Calculations on a (010)-oriented surface of CdZn4Se3Te2 (space group Imm2, No. 44) (d_slab = 8.4 Å) with mBEEF yield a CBM depth below vacuum of 3.80 eV. Calculations on a (11-20)-oriented surface of RbTlS (space group P3m1, No. 156) (d_slab = 6.4 Å) with r2SCAN+D3(BJ)-ATM yield a CBM depth below vacuum of 2.15 eV. Calculations on an isolated sheet of InAlS3 (space group C2/m, No. 12) (2-layer slab) with r2SCAN+D3(BJ) yield a CBM depth below vacuum of 5.14 eV. With HSE06, we obtain for a (100) thin film of Rb2CdF2Cl2 (film thickness ~9 Å, plane indexed on the ordered lattice, Zn replacing the outermost Cd atoms) a CBM depth below vacuum of 1.75 eV.